DFT results

- anatase TiO2 (space group I41/amd), +2% equibiaxial strain in (001): DFT-PBEsol minimum optical phonon frequency ω_min at the Γ point (imaginary modes negative) 88.42 cm-1
- InAl5Sb6 (space group C222), uniaxially strained by +1.2% along [100]: HSE06@PBE computed minimum direct energy gap 1.710 eV
- ZrS2, isolated sheet, uniaxially strained by -0.75% along a shortest lattice vector: GFN1-xTB (tight binding) (remark: without LO-TO splitting) maximum zone-center phonon frequency (no LO-TO splitting) 285 cm-1
- TaVN2 (space group P-6m2): SCAN computed bandgap energy 0.00 eV